CuInSeS [Cc], (010) surface, ending in Se over In, from the bulk band edges
functional: HSE06 hybrid DFT
electron affinity: 4.64 eV

trirutile cobalt antimonate, (001) face, SbO2-terminated, with SbO2 beneath, from the bulk band edges
functional: HSE06 hybrid DFT
electron affinity: 4.43 eV

hexagonal sodium phosphide, (0001) face, Na-terminated, with NaP beneath, from the bulk band edges
functional: HSE06 hybrid DFT
electron affinity: 1.84 eV

zinc thioaluminate [Fd-3m], (100) face, terminated by half a plane of Zn, with 2 S beneath, from the bulk band edges
functional: r2SCAN meta-GGA
electron affinity: 3.66 eV

ZnSbAsO6 [P-31c], (10-12) face, terminated by 2 O, with O beneath, from the bulk band edges
functional: HSE06 hybrid DFT
electron affinity: 5.52 eV

STGS [P321], (10-10) face, O-terminated, with Sr beneath, from the bulk band edges
functional: r2SCAN meta-GGA
electron affinity: 2.55 eV

thallium europium molybdenum oxide (TlEuMo2O8) [P4/nnc], (201) face, terminated by O (out of Mo2O2), with O, half a plane of Mo2O2, O, O, TlEu, O, O, O, Mo2O (out of Mo2O2) and O beneath, from the bulk band edges
functional: r2SCAN meta-GGA
electron affinity: 7.29 eV

monocalcium aluminate [P6_3], (11-20) face, Ca6O6-terminated, with O beneath, from the bulk band edges
functional: HSE06 hybrid DFT
electron affinity: 0.37 eV

Ca2Ge7O16 [P-4b2], (201) face, O-terminated, with GeO, O, O and GeO beneath, from the bulk band edges
functional: r2SCAN meta-GGA
electron affinity: 3.64 eV

SrCaCu2As2 [P-3m1], (0001) surface, ending in half a plane of Sr over CuAs, from the bulk band edges
functional: r2SCAN meta-GGA
remark: The ionisation energy lies outside the usual range, so it may be wrong
electron affinity: 1.64 eV

stibioclaudetite (SbAsO3), (010) face, AsO-terminated, with SbO beneath, from the bulk band edges
functional: HSE06 hybrid DFT
electron affinity: 1.79 eV

double perovskite WCdSr2O6 [P2_1/c], (001) face, terminated by half a plane of Sr, with O beneath, from the bulk band edges
functional: r2SCAN meta-GGA
electron affinity: 0.57 eV